DFT results

PBEsol run on hexagonal SiC [P6_3mc], 4H, tensile loading ∥ [2-1-10], uniaxial stress state finished: true stress σ at a tensile strain of 15% = 46.4 GPa, true stress σ at a tensile strain of 17.5% = 50.0 GPa, true stress σ at a tensile strain of 20% = 52.7 GPa, true stress σ at a tensile strain of 22.5% = 54.5 GPa, true stress σ at a tensile strain of 25% = 55.5 GPa, true stress σ at a tensile strain of 27.5% = 55.9 GPa
PBEsol run on GaAs [F-43m], ordered alloy with P substituting for 1 of 8 As atoms, electrically neutral F-43m cell of Ga8As7P, tensile test along [111], fully relaxed apart from the imposed strain finished: true stress σ at a tensile strain of 1% = 1.34 GPa, true stress σ at a tensile strain of 2.5% = 3.25 GPa, true stress σ at a tensile strain of 5% = 6.21 GPa, true stress σ at a tensile strain of 7.5% = 8.76 GPa, true stress σ at a tensile strain of 10% = 10.9 GPa, true stress σ at a tensile strain of 12.5% = 12.3 GPa
rev-vdW-DF2 run on WSe2 [P63/mmc], 2H polytype, in tension along [0001], other stresses relaxed finished: true stress σ at a tensile strain of 1% = 0.44 GPa, true stress σ at a tensile strain of 2.5% = 0.94 GPa, true stress σ at a tensile strain of 5% = 1.47 GPa, true stress σ at a tensile strain of 7.5% = 1.72 GPa, true stress σ at a tensile strain of 8.8% = 1.79 GPa, true stress σ at a tensile strain of 10% = 1.80 GPa
PBEsol run on cubic CaF2 [Fm-3m], fluorite lattice, pulled along [111], free to deform laterally and in shear (remark: past the first instability in r2SCAN) finished: true stress σ at a tensile strain of 12.5% = 5.81 GPa, true stress σ at a tensile strain of 15% = 5.86 GPa, true stress σ at a tensile strain of 17.5% = 5.70 GPa
PBEsol run on cubic Pd [Fm-3m], under [110] uniaxial tensile stress finished: true stress σ at a tensile strain of 10.6% = 4.71 GPa, true stress σ at a tensile strain of 11.2% = 4.52 GPa, true stress σ at a tensile strain of 12.5% = 4.12 GPa
RPBE run on Al [Fm-3m], in tension along [111], other stresses relaxed finished: true stress σ at a tensile strain of 15% = 8.37 GPa
PBEsol run on cubic NiAl [Pm-3m], under [100] uniaxial tensile stress (remark: past the first instability in r2SCAN) finished: true stress σ at a tensile strain of 55% = 42.1 GPa, true stress σ at a tensile strain of 57.5% = 42.5 GPa, true stress σ at a tensile strain of 60% = 42.5 GPa, true stress σ at a tensile strain of 62.5% = 42.3 GPa, true stress σ at a tensile strain of 65% = 41.8 GPa, true stress σ at a tensile strain of 67.5% = 41.0 GPa
RPBE run on SiO2 [P3121], α-quartz structure, in tension along [10-1-1], other stresses relaxed (remark: the structure may change to another form before the highest stress; the indices depend on the axes' setting, which may be turned 180° about c from the usual one) finished: true stress σ at a tensile strain of 12.5% = 19.7 GPa, true stress σ at a tensile strain of 15% = 24.5 GPa, true stress σ at a tensile strain of 17.5% = 29.2 GPa, true stress σ at a tensile strain of 20% = 33.6 GPa, true stress σ at a tensile strain of 22.5% = 37.4 GPa, true stress σ at a tensile strain of 25% = 40.5 GPa
RPBE run on AlN [P63mc], ordered alloy with Ca on 1 of 8 Al sites, wurtzite structure, neutral Al7CaN8 cell of symmetry Cm, in tension along [0001], other stresses relaxed (remark: the cell distorts with no load, and only one orientation of that was followed) finished: true stress σ at a tensile strain of 1% = 2.59 GPa, true stress σ at a tensile strain of 2.5% = 6.53 GPa, true stress σ at a tensile strain of 5% = 12.9 GPa, true stress σ at a tensile strain of 7.5% = 18.8 GPa, true stress σ at a tensile strain of 8.8% = 21.2 GPa, true stress σ at a tensile strain of 10% = 23.3 GPa
PBEsol run on Ru [P63/mmc], under a constant hydrostatic pressure of 4 GPa, in tension along [0001], other stresses relaxed, stress and strain counted from the hydrostatic state (remark: past the first instability in r2SCAN) finished: true stress σ at a tensile strain of 10% = 47.4 GPa, true stress σ at a tensile strain of 12.5% = 53.7 GPa, true stress σ at a tensile strain of 15% = 57.0 GPa, true stress σ at a tensile strain of 17.5% = 57.8 GPa, true stress σ at a tensile strain of 20% = 57.6 GPa, true stress σ at a tensile strain of 22.5% = 56.9 GPa
RPBE run on tetragonal BaTiO3 [P4mm], tetragonal perovskite structure, in tension along [110], other stresses relaxed (remark: in r2SCAN the structure is unstable, or nearly so, even before it's strained) finished: true stress σ at a tensile strain of 30% = 37.8 GPa, true stress σ at a tensile strain of 32.5% = 39.1 GPa, true stress σ at a tensile strain of 35% = 40.1 GPa, true stress σ at a tensile strain of 37.5% = 40.8 GPa, true stress σ at a tensile strain of 40% = 41.4 GPa, true stress σ at a tensile strain of 42.5% = 41.7 GPa
PBEsol run on Ga2O3 [C2/m], β-gallia-type structure, axes b < c < a, β = 104°, in tension along [10-1], other stresses relaxed (remark: past the first instability in r2SCAN) finished: true stress σ at a tensile strain of 10% = 14.2 GPa, true stress σ at a tensile strain of 10.6% = 14.3 GPa, true stress σ at a tensile strain of 10.9% = 14.1 GPa, true stress σ at a tensile strain of 11.2% = 13.6 GPa, true stress σ at a tensile strain of 12.5% = 10.8 GPa